short-circuited Mo(110)/ZrO₂(001)/Mo(110) capacitor with a polar Pca2_1 film, 8 cation planes thick, bcc Mo strained to fit the film, abrupt single-domain model, polarization counted from cubic fluorite, with 1 O removed for each outermost cation at its top interface, polarized away from the top interface by RPBE on r2SCAN+rVV10 geometries (remark: not checked against measurements; an energy is sensitive to the k-mesh; includes any change in the interface's reconstruction) -> energy change from the stoichiometric interface (relative to O2 at 0 K, uncorrected) 3.70 eV per O removed
short-circuited TiN(111)/HfO₂(001)/TiN(111) capacitor with a polar Pca2_1 film and Ti-terminated electrodes, 8 cation planes thick, rock-salt TiN strained to fit the film, abrupt single-domain model, polarization counted from cubic fluorite, with 1/2 O removed for each outermost cation at its top interface, polarized toward the top interface by RPBE on r2SCAN+rVV10 geometries (remark: not checked against measurements; includes any change in the interface's reconstruction) -> energy change from the stoichiometric interface (relative to O2 at 0 K, uncorrected) 4.85 eV per O removed
shorted Hf₀.₅Zr₀.₅O₂-based FeCAP (Pca21 phase, (111) orientation) with Ir(111) electrodes, 6 cation planes thick, ordered alloy, fcc Ir strained to fit the film, abrupt single-domain model, polarization counted from cubic fluorite, with 1/2 O removed for each outermost cation at its top interface, polarized toward the top interface by LDA on r2SCAN+rVV10 geometries (remark: not checked against measurements; includes any change in the interface's reconstruction) -> energy change from the stoichiometric interface (relative to O2 at 0 K, uncorrected) 3.37 eV per O removed